GaAl2CuRu2 [I4/mmm, no. 139] by DFT (PBEsol) => D_calc 8.173 g/cc, average nearest-neighbor distance 2.541 angstrom, a-axis length 4.304 angstrom, Ru-site bond length averaged over the 14 nearest neighbours 2.749 angstrom